{"formula": "Ga3AlP4", "sg": "P-43m", "case": "Cl on P's site, an ordered alloy", "xc": "DFT (r2SCAN)", "remark": "this charge state isn't settled", "QTAIM charge of the Cl atom with the defect in the +2 charge state [e]": -0.76, "QTAIM charge of the Cl atom with the defect in the 0 charge state [e]": -0.83}
{"formula": "bilayer of H-WSeTe (Te-W-Se from the bottom) on H-WSeTe (Se-W-Te from the bottom) midway between AbA BaB and AbA CbC stacking", "case": "stacking notation starts at the bottom, capitals mark anions", "xc": "optB86b-vdW", "remark": "not checked against measurements; sensitive to the choice of valence shells", "relative stacking energy (AbA BaB set to zero) [meV per unit cell]": 42.57, "vdW gap d_vdW (atomic plane to atomic plane) [angstrom]": 3.716}